H-decorated O vacancy near the interface of amorphous SiO$_{2}$ on amorphous InGaZnO$_{4}$, a-InGaZnO$_{4}$ side of interface 1, d = 6.4 Å; HSE06 hybrid DFT (remark: one site in one model; the defect moves or rebonds away from this site; a lower structure may be missing; the passivant doesn't stay bonded at the defect; includes a wider rearrangement of the stack; an unsure charge correction; its depth differs with its charge; not checked against measurements); passivation reaction energy (negative if exothermic) exchanging atoms with H2 molecules (Fermi level at mid-gap of amorphous InGaZnO4): -1.69 eV